Compound, Symmetry, System, experiment, Functional, Remark, Result
Zr3TiHf2Ge4, Amm2, -, -, rev-vdW-DF2, doubtful: it includes the strain energy of another functional's geometry, formation enthalpy -0.73 eV atom⁻¹
ZnCd₂Mg₃O₆, P3m1, -, -, DFT-PBEsol, -, computed Eg^dir 0.168 eV
C₁₀H₁₀Br₄, P2₁/c, -, -, HSE06+D3(BJ), -, computed VBM–CBM gap 3.86 eV
Nb8Pt, Fmmm, -, -, HISS, -, DOS within ~0.2 eV of EF 0.634 states/eV per atom
Pd₂PtFe₂Mn, P2/m, on the lattice of MnFe2PtNi2, -, GAM, -, DOS within ~0.2 eV of EF 0.587 states/eV per atom; spin polarization near the Fermi level -48.84 %; largest atomic spin magnetic moment 3.577 μB
Pt₅Fe, Cmmm, -, -, mBEEF, -, magnetization M 0.78 Bohr magnetons per atom
CdK₂GeSe₃S, P2, -, -, PET-OMat-S (machine-learned potential), -, transverse acoustic velocity vT in polycrystalline form 1.609 km/s; θD from elastic constants 175.1 K
Pt₃MgLiSi, R3m, -, -, r2SCAN+D3(BJ), -, DOS within ~0.2 eV of EF 0.301 states/eV per atom
ZrTi2Se6, P-31m, -, -, rev-vdW-DF2, -, formation enthalpy -1.21 eV atom⁻¹
IF₅, Cmc2₁, +1% biaxial strain in the (001) plane, -, rev-vdW-DF2, -, E_strain 0.141 meV atom⁻¹; average in-plane stress (tensile positive) 0.161 GPa
CoPd2RuGe8, C2, -, -, PET-OMat-S (machine-learned potential), -, K0 115 GPa
CsCl-type CsBr, Pm3̄m, -, "band gap 7.3 eV (CsCl type, mostly low-temperature values)", GW (G0W0 from r2SCAN), -, computed VBM–CBM gap 6.96 eV